Calculated properties

compound  space group  theory  bulk modulus [GPa]
CdMgSSe  Pmm2  r2SCAN+rVV10  57
Be3HgO4  I-42m  PBE  164
InScAl$_{2}$N$_{4}$  Cm  PET-OMAD-S (machine-learned potential)  159
WMoP3N  Cm  PET-MAD-S 1.6 (machine-learned potential)  161